DFT results

| Crystal | Space group | System | Theory | Remark | Energy relative to the P4/mmm structure [meV/atom] |
|---|---|---|---|---|---|
| Ba2ZrTiO6 | P4/mmm | started as P4mm | GGA-PBE | doubtful: it includes the strain energy of another functional's geometry | 0.08 |
| Pb2ZrTiO6 | P4/mmm | started as Cmmm | rSCAN | - | 0.00 |